Simulation summary

With the relaxation of a second structure type (r²SCAN), we obtain for half-Heusler ScNiBi a change in DFT band gap on transformation to the PbFCl-type structure of -0.26 eV and a ΔV/V for the transformation to the PbFCl structure type of 0.00 %.
Calculations on Bi1 Li1 Pt1 in F-43m with the relaxation of a second structure type (r²SCAN) yield a change in DFT band gap on transformation to the PbFCl-type structure of 0.00 eV and a ΔV/V for the transformation to the PbFCl structure type of -9.0 %.